Computed values

We ran r²SCAN+SOC on a neutral N vacancy (site 1 of 2) in Hf₈C₂N₃ [C2/m] (26 atoms per supercell, pure elements as reference) (remark: doubtful: it includes the strain energy of another functional's geometry) and found that its defect formation energy is 3.5 eV.

We ran DFT-PBEsol on a neutral Ti-on-Sb antisite (next to 3 Ti and 3 Zr) in Zr3TiSb2As2 [P3m1] (32-atom cell, from the pure elements) and found that its defect formation energy is 3.6 eV.